Crystal & Theory & Minimum bond length from adsorbed-species hafnium to surface nitrogen [Å] & Shortest Hf-Hf bond length at the adsorbate/surface interface [Å] & Minimum bond length from adsorbed-species fluorine to surface hafnium [Å] & Minimum bond length from adsorbed-species nitrogen to surface hafnium [Å] & Longest Hf–F bond in the adsorbed species [Å] & d_Hf–N of the adsorbed species [Å] \\
\hline
HfNF$_3$ adsorbed on the Hf/N-terminated HfN(100) surface & rev-vdW-DF2 & 2.10 & 3.00 & 2.12 & 1.97 & 2.26 & 1.90 \\